{"compound": "amorphous In-Ga-Zn oxide (In:Ga:Zn = 1:2:1)", "system": "O atom (neighbours Ga at 1.82 Å (which has 5 O), In at 2.11 Å (6 O), In at 2.16 Å (5 O)), defect-free, quenched sample 1, 1 eV broadening, energy scale calibrated to ZnO's measured peak", "method": "LAK with a full core hole on r2SCAN geometries", "remark": "such values missed their lab check; a learned potential made the glass", "O K-edge absorption onset at a cross section of 0.25 Mb [eV]": 531.81, "O K-edge XAS centroid (528–548 eV) [eV]": 538.80, "position of the 1st of 4 absorption peaks at the O K edge [eV]": 533.2, "O K-edge absorption peak energy (2nd of 4 peaks) [eV]": 535.7, "O K-edge absorption peak energy (3rd of 4 peaks) [eV]": 538.3, "O K-edge XANES peak energy (peak 4 of 4) [eV]": 545.7}
{"compound": "gaseous IrHCl4", "method": "r2SCAN-D4//ωB97X-D3(BJ)", "remark": "the singlet is spin-contaminated, so the true gap may be twice this; strong spin-orbit coupling is left out", "ΔEST (singlet minus triplet) [kJ mol⁻¹]": 19.8}
{"compound": "amorphous mixed oxide of indium, gallium and zinc in the atomic proportions 1:3:6", "system": "In atom (neighbours O at 2.04, 2.09, 2.18, 2.18 and 2.42 Å; nearest metal Ga at 3.04 Å; 5.27 Å from the defect) at an O vacancy holding one H (charge 0; as H on metal; the missing O was bonded to 2 In, 1 Ga and 1 Zn; nearest metals In at 1.9 Å, Zn at 2.0 Å, Ga at 2.6 Å, In at 2.6 Å and Zn at 3.0 Å)", "method": "HSE06 on r2SCAN geometries", "remark": "a learned potential made the glass; this form is never the stable one in HSE06", "local s spin magnetization inside the PAW sphere [electrons]": 0.006, "p-projected spin density integrated over the atomic PAW sphere [electrons]": 0.007, "nd↑ − nd↓ in the atom's PAW sphere [electrons]": 0.007}
{"compound": "CH3F/Si(100)-(2×1)-H (one H bonded to each dimer atom)", "system": "non-dissociative adsorption, θ = 0.85 nm⁻²", "method": "r2SCAN+rVV10", "remark": "not checked against measurements", "adsorption energy, negative when adsorption is favourable [eV]": -0.24}
{"compound": "cyclo[CH(O)CHCHCHCH]* → C5H5* + O* on the Ir(211) surface", "method": "r2SCAN+rVV10//rev-vdW-DF2", "remark": "not checked against measurements", "surface reaction energy ΔE, each adsorbate in its own cell [eV]": -0.93}
{"compound": "Cu2O(100) with 5.6 bridging OH per nm² (a model of copper's native oxide), carrying the product of Mo(CO)6 → Mo(CO)5* + CO", "system": "reaction Mo(CO)5* + H2 → Mo(CO)4(H2)* + CO, 1.43 nm² cell, gas at 10 Pa", "method": "transition-state theory on rev-vdW-DF2//r2SCAN+rVV10", "remark": "not checked against measurements; a lower path may exist; the ligand could probably leave far faster unaided", "log10 of net reaction events per site per second at 150 °C, disregarding competing reactions": -8.5, "log10 of net reaction events per site per second at 250 °C, disregarding competing reactions": -5.8, "log10 of net reaction events per site per second at 350 °C, disregarding competing reactions": -4.1, "log10 of net reaction events per site per second at 450 °C, disregarding competing reactions": -2.9}
{"compound": "Zr vacancy in amorphous Cu50Zr50", "system": "sample mean, one value per site", "method": "DFT-r2SCAN", "remark": "not checked against measurements; a learned potential made the glass; only 1 site gave a value; sites were chosen for an easy hop of the host's atom", "vacancy migration energy by exchange with an adjacent Zr atom [eV]": 0.26}
{"compound": "bare TiN(100) slab", "system": "reaction [C2H2N3]* + MoO2Cl2 → Cl* + [C2H2N3]MoO2Cl* at a full inhibitor layer of 1,2,4-triazole (bound by triazole → C2H2N3* + ½ H2; 5.6 per nm²), at a gas pressure of 10 Pa, in a 1.78 nm² simulation cell", "method": "transition-state theory on rev-vdW-DF2//r2SCAN+rVV10", "remark": "not checked against measurements; from a constrained structure, not a true saddle; its electronic state is in doubt; with estimated vibrations", "log10 of the rate constant from the adsorbed state in s⁻¹ at 400 °C": -22.3}